Simulation summary

According to r2SCAN, Cu4Sr3As4 in P-3m1, trigonal has a DOS within ~0.4 eV of E_F of 0.362 states/eV per atom. At the PBEsol level, a neutral hafnium-on-tin antisite defect in SnAuHf4N2 in P-6m2, hexagonal (32 atoms per supercell) shows a DOS within ~0.4 eV of E_F of 0.428 states/eV per atom. At the r2SCAN level, a substitutional silicon impurity at the indium site in Ga3InAg4La2 in P-4m2, tetragonal (substitution level 1/4) shows a DOS within ~0.4 eV of E_F of 0.540 states/eV per atom. At the SCAN+rVV10 level, SnSTe in Imma, orthorhombic shows a DOS within ~0.4 eV of E_F of 0.232 states/eV per atom. According to LDA, a neutral zirconium-on-titanium antisite defect in AlTiZrSc in P4/nmm, tetragonal (32 atoms per supercell) has a DOS within ~0.4 eV of E_F of 1.035 states/eV per atom. According to HSE06, a substitutional cobalt impurity at the tantalum site (10-fold site) in Ta2Si in Pnma, orthorhombic (substitution level 1/16) has a DOS within ~0.4 eV of E_F of 0.307 states/eV per atom, a spin polarization near the Fermi level of -0.38 %, a M_tot per cell of 2.325 μB and a highest spin moment of any atom of 1.955 μB. At the OFR2 level, Cr8N in P42/mnm, tetragonal shows a DOS within ~0.4 eV of E_F of 0.952 states/eV per atom. At the r2SCAN level, As substituting for Te (site 1 of 3) in Sc4STe5 in P-1 (1 in 15) shows a DOS within ~0.4 eV of E_F of 0.251 states/eV per atom. According to AM05, a neutral hydrogen interstitial defect in Al4RhLa2Ge2 in C2/m, monoclinic (36 atoms per supercell) has a DOS within ~0.4 eV of E_F of 0.401 states/eV per atom. At the PBEsol level, CdNi4Lu in F-43m, cubic shows a DOS within ~0.4 eV of E_F of 0.859 states/eV per atom. According to r2SCAN+SOC, a substitutional gallium impurity at the copper site in CuLa2O4 in Cmce, orthorhombic (substitution level 1/4) has a DOS within ~0.4 eV of E_F of 0.080 states/eV per atom. According to LAK, PtSe in Fm-3m, cubic has a DOS within ~0.4 eV of E_F of 0.490 states/eV per atom. According to PBEsol, Pb substituting for Bi in Ba2Au7Bi in P-4m2 (1 in 4) has a DOS within ~0.4 eV of E_F of 0.356 states/eV per atom. At the HSE06 level, a neutral nickel-on-copper antisite defect (next to 4 Al and 8 Cu) in Al2Cu5Ni in P4/mmm, tetragonal (32 atoms per supercell) shows a DOS within ~0.4 eV of E_F of 0.286 states/eV per atom. According to PBEsol, Y3CaSi8 in P-4m2, tetragonal has a DOS within ~0.4 eV of E_F of 0.401 states/eV per atom. At the MS-B86bl level, a neutral Ti-on-Ge antisite in Ti6Ge2Si in P31m (54-atom cell) shows a DOS within ~0.4 eV of E_F of 0.705 states/eV per atom.